- A15 Nb3Ir: derived from Eliashberg theory (on r²SCAN's linear response, with PBEsol's spin-orbit correction) depairing current density Jd of the defect-free crystal 13.7 MA/cm²
- Dy3Rh2In3 (Cmcm): r²SCAN+rVV10 heat of formation -0.73 eV/atom
- wurtzite-stannite Cu2ZnSiSe4: ensemble Monte Carlo (on r²SCAN's valleys corrected by HSE06) peak electron drift velocity 1.51 10⁷ cm/s, average electron velocity over the first 50 nm at 100 kV/cm 3.16 10⁷ cm/s, drift velocity of electrons in an electric field of 100 kV/cm 0.91 10⁷ cm/s
- BaCaCu2O4 (P4/mmm): Boltzmann equation in r²SCAN+U relative contribution of phonon coherences to the lattice thermal conductivity at room temperature (BTE, r2SCAN+U) 5.29 %, mean relative phonon linewidth at room temperature (BTE, r2SCAN+U) 2.92 %